Computed values

r²SCAN predicts that La₃NbSb₅ [P6̄2m, no. 189] has a density of 7.34 g/cm³, an E_coh of 4.51 eV atom⁻¹ and a DOS(E_F) of 0.354 per eV per atom. r²SCAN predicts that ScCrO₂F₂ [I4₁md, no. 109] has a density of 4.07 g/cm³, a ΔE vs. competing phases of 139 meV atom⁻¹ and an E_coh of 5.81 eV atom⁻¹. r2SCAN+rVV10 predicts that UO(OH)Cl·H₂O [P1, no. 1] has a density of 5.54 g/cm³ and an E_coh of 4.78 eV atom⁻¹. Measurements on Na2SO4 (Fddd) find a cohesive energy of 2877.2 kJ/mol, or 4.26 eV per atom (enthalpy of atomisation at 298.15 K). Measurements on Na2SO4 (thenardite, Fddd) find a density of 2.663 g/cm³ (298 K, X-ray diffraction). r²SCAN predicts that Na2SO4 [Fd-3m] has a density of 3.01 g/cm³, a ΔE vs. competing phases of 100 meV atom⁻¹ and an E_coh of 4.22 eV atom⁻¹. r2SCAN+U predicts that FeVCl₂F₄ [P4₂nm, no. 102] has a density of 3.50 g/cm³ and a ΔE vs. competing phases of 60 meV atom⁻¹. r2SCAN+rVV10 gives RhTe8 [P-1] a density of 6.80 g/cm³, an E_coh of 2.95 eV atom⁻¹ and a DOS(E_F) of 0.41 per eV per atom. r²SCAN predicts that Li₂CaCd₄P₄ [R3̄m, no. 166] has a density of 4.59 g/cm³ and an E_coh of 2.72 eV atom⁻¹. r²SCAN gives PaAl₃ [Pm3̄m, no. 221] a density of 6.57 g/cm³, a ΔE vs. competing phases of 30 meV atom⁻¹, an E_coh of 4.54 eV atom⁻¹ and a DOS(E_F) of 1.18 per eV per atom. r²SCAN predicts that zeta-Ta4C3 [R-3m] has a density of 14.68 g/cm³, an E_coh of 8.53 eV atom⁻¹ and a DOS(E_F) of 0.20 per eV per atom. Measurements on Y2Se3 (Fddd) find a density of 5.13 g/cm³. r2SCAN+rVV10 gives Y₂Se₃ [Immm, no. 71] a density of 4.77 g/cm³ and an E_coh of 5.54 eV atom⁻¹. Experiment gives MnO(OH) (phase not stated) a density of 4.3 g/cm³. r²SCAN gives MnO(OH) [P2₁, no. 4] a density of 4.42 g/cm³, a ΔE vs. competing phases of 25 meV atom⁻¹ and an E_coh of 4.49 eV atom⁻¹. r²SCAN gives Er7Au2Po2 [Imm2] a density of 10.71 g/cm³, a ΔE vs. competing phases of 11 meV atom⁻¹ and a DOS(E_F) of 0.66 per eV per atom.